1. D88 V5Si3, P at infinite dilution: r²SCAN (remark: it replaces Si) ΔH_soln (at solute saturation) 0.35 eV, solute-induced volume change -1.7 Å³ per solute atom
2. La10Si8O3 (space group P6/mmm), dilute N solute on O's site: r²SCAN ΔH_soln (at solute saturation) -0.24 eV, solute-induced volume change 3.1 Å³ per solute atom
3. L12 Cu3Au, Al at infinite dilution: r²SCAN (remark: it replaces Cu) ΔH_soln (at solute saturation) 0.09 eV, solute-induced volume change 2.5 Å³ per solute atom
4. cubic SrNbO3, Ir at infinite dilution: r²SCAN (remark: it replaces O) ΔH_soln (at solute saturation) 5.48 eV, solute-induced volume change 16.4 Å³ per solute atom
5. orthorhombic C2 Dy1 Fe1 (space group Amm2, No. 38), Cr at infinite dilution: r²SCAN (remark: it replaces Fe; 4f moments left out) ΔH_soln (at solute saturation) 0.19 eV, solute-induced volume change 3.3 Å³ per solute atom, solute magnetic moment 2.0 Bohr magnetons
6. tetragonal Ce2 In8 Pt1 (space group P4/mmm, No. 123), Sn at infinite dilution: r²SCAN (remark: it replaces In) ΔH_soln (at solute saturation) -0.05 eV, solute-induced volume change 0.2 Å³ per solute atom
7. orthorhombic La2 Rh3 Sn5 (space group Ibam, No. 72), Al at infinite dilution: r²SCAN (remark: it replaces Sn) ΔH_soln (at solute saturation) 1.00 eV, solute-induced volume change -7.4 Å³ per solute atom
8. orthorhombic Cu1 O1 Zr3 (space group Cmcm, No. 63), Al at infinite dilution: r²SCAN (remark: it replaces Cu) ΔH_soln (at solute saturation) 0.21 eV, solute-induced volume change 4.4 Å³ per solute atom
9. cubic SiP2, Sb at infinite dilution: r²SCAN (remark: it replaces Si) ΔH_soln (at solute saturation) 1.11 eV, solute-induced volume change 13.9 Å³ per solute atom
10. tetragonal O3 Ru1 Sr1 (space group I4/mcm, No. 140), dilute F_O defect: r²SCAN ΔH_soln (at solute saturation) 1.39 eV, solute-induced volume change 3.1 Å³ per solute atom
11. kotulskite (PdTe) (space group P6_3/mmc, No. 194), Sn at infinite dilution: r²SCAN (remark: it replaces Te) ΔH_soln (at solute saturation) -0.02 eV, solute-induced volume change -2.6 Å³ per solute atom
12. tetragonal Ge3 Sn1 (space group P-4m2, No. 115), Ga at infinite dilution: r²SCAN (remark: it replaces Ge) ΔH_soln (at solute saturation) -0.15 eV, solute-induced volume change -0.9 Å³ per solute atom